DFT results

With HISS, we obtain for Cl on O's site in amorphous InGaZnO4 (remark: a learned potential made the glass; not checked against measurements) a site-to-site standard deviation of the oxygen vacancy filling energy (from ½Cl₂, charge 0 → +1, E_F at the conduction band minimum) of 0.64 eV.
With HISS, we obtain for N_O in amorphous Ga-Zn oxide (Ga:Zn = 5:1) (remark: a learned potential made the glass; not checked against measurements, and a related check on crystals missed; the sites that gave a value needn't be typical) a site-to-site standard deviation of the oxygen vacancy filling energy (from ½N₂, charge +2 → -1, E_F at the conduction band minimum) of 0.84 eV.
Calculations on Cl_O in amorphous In-Ga oxide (In:Ga = 1:5) with HSE06 (relaxed in HSE06) (remark: a learned potential made the glass; not checked against measurements) yield a site-to-site standard deviation of the oxygen vacancy filling energy (from ½Cl₂, charge 0 → +1, E_F at the conduction band minimum) of 0.45 eV.